{"formula": "Bi4Ta2O11", "sg": "P-1", "xc": "HSE", "calculated smallest direct gap [eV]": 4.026}
{"formula": "Zn2SiO4-V", "sg": "Imma, No. 74", "case": "-3.6% biaxial strain in the (100) plane", "observed": "unstrained Zn2SiO4 (willemite, R-3): band gap 5.4 eV", "xc": "HSE", "calculated smallest direct gap [eV]": 4.667}